{"formula": "monoclinic MgSnZn2O4", "sg": "Cm", "case": "neutral V_{Zn} center (site 2 of 2), relative to the pure elements, supercell of 32 atoms", "xc": "PBEsol", "defect formation energy [eV]": 0.86}
{"formula": "cubic SrCaAgBi", "sg": "F-43m", "case": "neutral Ag_{Ca} center, relative to the pure elements, supercell of 32 atoms", "xc": "PBEsol", "defect formation energy [eV]": 1.87}
{"formula": "tetragonal TiNbMoGa", "sg": "P4mm", "case": "neutral Nb_{Ti} center, relative to the pure elements, supercell of 32 atoms", "xc": "PET-OMAD-S (machine-learned potential)", "defect formation energy [eV]": 0.47}
{"formula": "Ti7Al6", "sg": "R-3m", "case": "neutral Ti vacancy (14-fold site), 52-atom cell, Ti-rich", "xc": "PBEsol", "defect formation energy [eV]": 2.19}
{"formula": "rhombohedral Ba8RhAu4", "sg": "R-3m", "case": "neutral V_{Au} center (site 1 of 2), relative to the pure elements, supercell of 26 atoms", "xc": "PET-OMAD-S (machine-learned potential)", "defect formation energy [eV]": 0.71}
{"formula": "monoclinic Ge6TeSe5", "sg": "Cm", "case": "neutral He_{i} center, relative to the pure elements, supercell of 36 atoms", "xc": "r²SCAN", "defect formation energy [eV]": 1.04}
{"formula": "In2Ga3Al3Sb8", "sg": "P1", "case": "neutral Ga-on-In antisite (site 1 of 2), 32-atom cell, from the pure elements", "xc": "r²SCAN", "defect formation energy [eV]": 0.00}
{"formula": "monoclinic In6GaAs2Sb5", "sg": "Cm", "case": "neutral Sb_{As} center (next to 1 Ga and 3 In), relative to the pure elements, supercell of 42 atoms", "xc": "r2SCAN+D3(BJ)", "defect formation energy [eV]": 0.27}
{"formula": "monoclinic Mn2Fe3PtNi2", "sg": "Pm", "case": "neutral Fe_{Pt} center, relative to the pure elements, supercell of 32 atoms", "xc": "PBEsol", "remark": "doubtful: the cells may be in different spin or electronic states, so their differences needn't come from the stated change", "defect formation energy [eV]": 0.20}
{"formula": "Se", "sg": "P212121", "case": "neutral Se vacancy (site 2 of 4), 32-atom cell, from the pure elements", "xc": "rVV10", "defect formation energy [eV]": 0.20}
{"formula": "tetragonal Ba3InSe4Cl", "sg": "I4/mcm", "case": "neutral V_{Ba} center (9-fold site), relative to the pure elements, supercell of 36 atoms", "xc": "LDA", "remark": "doubtful: it includes the strain energy of another functional's geometry", "defect formation energy [eV]": 6.56}
{"formula": "trigonal K2AgCoH6", "sg": "P-3m1", "case": "neutral Ag_{K} center, relative to the pure elements, supercell of 30 atoms", "xc": "HSE06", "remark": "doubtful: it includes the strain energy of another functional's geometry", "defect formation energy [eV]": 1.86}
{"formula": "orthorhombic Ni6In2SnSb", "sg": "Pmm2", "case": "neutral V_{In} center (site 1 of 2), relative to the pure elements, supercell of 30 atoms", "xc": "PBEsol", "defect formation energy [eV]": 3.07}
{"formula": "tetragonal La3Si2N3O4", "sg": "I-4m2", "case": "neutral Cu_{i} center, relative to the pure elements, supercell of 60 atoms", "xc": "vdW-DF-cx", "remark": "doubtful: it includes the strain energy of another functional's geometry", "defect formation energy [eV]": 5.23}
{"formula": "trigonal ZrPdAs", "sg": "P31m", "case": "neutral As_{Pd} center, relative to the pure elements, supercell of 27 atoms", "xc": "r²SCAN", "defect formation energy [eV]": 1.48}
{"formula": "monoclinic In6NPAs4", "sg": "C2", "case": "neutral V_{In} center (site 2 of 3), relative to the pure elements, supercell of 36 atoms", "xc": "r2SCAN+D4", "defect formation energy [eV]": 3.85}
{"formula": "orthorhombic TlCuHfSe3", "sg": "Cmcm", "case": "neutral V_{Tl} center, relative to the pure elements, supercell of 36 atoms", "xc": "HSE06", "remark": "doubtful: it includes the strain energy of another functional's geometry", "defect formation energy [eV]": 1.22}
{"formula": "hexagonal Ca5Bi3O12", "sg": "P-62m", "case": "neutral V_{Ca} center (7-fold site), relative to the pure elements, supercell of 40 atoms", "xc": "HSE06", "remark": "doubtful: it includes the strain energy of another functional's geometry", "defect formation energy [eV]": 5.50}
{"formula": "monoclinic Sc2InN3", "sg": "P2/m", "case": "neutral In_{Sc} center (site 1 of 3), relative to the pure elements, supercell of 24 atoms", "xc": "PBEsol", "defect formation energy [eV]": 4.43}
{"formula": "rhombohedral ordered InP0.375As0.625", "sg": "R3m", "case": "neutral V_{In} center (site 3 of 8), relative to the pure elements, supercell of 48 atoms", "xc": "r2SCAN+D4", "remark": "doubtful: it includes the strain energy of another functional's geometry", "defect formation energy [eV]": 4.75}
{"formula": "tetragonal Ge4Si3", "sg": "I-4m2", "case": "neutral V_{Ge} center (site 5 of 5), 70-atom cell, Si-rich growth conditions", "xc": "TM", "remark": "doubtful: it includes the strain energy of another functional's geometry", "defect formation energy [eV]": 2.63}
{"formula": "rhombohedral CdHg3Zn3Te7", "sg": "R3m", "case": "neutral Zn_{Hg} center (site 2 of 3), relative to the pure elements, supercell of 42 atoms", "xc": "LDA", "remark": "doubtful: it includes the strain energy of another functional's geometry", "defect formation energy [eV]": -0.42}
{"formula": "monoclinic Fr2Se3", "sg": "Cc", "case": "neutral O_{i} center, 30-atom cell, Se-rich growth conditions", "xc": "r²SCAN", "defect formation energy [eV]": -1.21}
{"formula": "hexagonal Mg4IrPdIn2", "sg": "P-6m2", "case": "neutral V_{Mg} center (next to 3 In, 1 Ir, 4 Mg and 3 Pd), relative to the pure elements, supercell of 32 atoms", "xc": "PET-OMat-S (machine-learned potential)", "defect formation energy [eV]": 0.82}
{"formula": "hexagonal Y5Sb3", "sg": "P63/mcm", "case": "neutral V_{Y} center (8-fold site), 32-atom cell, Sb-rich growth conditions", "xc": "r2SCAN+SOC", "remark": "doubtful: it includes the strain energy of another functional's geometry", "defect formation energy [eV]": -0.88}
{"formula": "Ti4CSb2P", "sg": "P-3m1", "case": "neutral C vacancy, 32-atom cell, from the pure elements", "xc": "MACE-MPA-0 (machine-learned potential)", "defect formation energy [eV]": 2.62}
{"formula": "monoclinic HgZnSSe", "sg": "Cm", "case": "neutral S_{Se} center (site 3 of 3), relative to the pure elements, supercell of 48 atoms", "xc": "PBEsol", "defect formation energy [eV]": -0.20}
{"formula": "LaAu3In4", "sg": "P4/mmm", "case": "neutral In interstitial, 32-atom cell, from the pure elements", "xc": "r2SCAN+D3(BJ)-ATM", "remark": "doubtful: it includes the strain energy of another functional's geometry", "defect formation energy [eV]": 1.14}
{"formula": "orthorhombic La4Pt3Au", "sg": "Pmm2", "case": "neutral La_{i} center, relative to the pure elements, supercell of 32 atoms", "xc": "r²SCAN", "remark": "doubtful", "defect formation energy [eV]": 2.31}
{"formula": "SnSi6CGe6", "sg": "P1", "case": "neutral Si vacancy (site 3 of 6), 28-atom cell, from the pure elements", "xc": "r2SCAN+SOC", "remark": "doubtful: it includes the strain energy of another functional's geometry", "defect formation energy [eV]": 1.40}
{"formula": "monoclinic NaCu2H2Se2O10", "sg": "C2/m", "case": "neutral V_{O} center (site 2 of 4), relative to the pure elements, supercell of 34 atoms", "xc": "MS-B86bl", "remark": "doubtful: it includes the strain energy of another functional's geometry", "defect formation energy [eV]": -0.38}
{"formula": "tetragonal TiMoSn", "sg": "I4/mmm", "case": "neutral V_{Sn} center, relative to the pure elements, supercell of 30 atoms", "xc": "PET-OMat-S (machine-learned potential)", "defect formation energy [eV]": 1.57}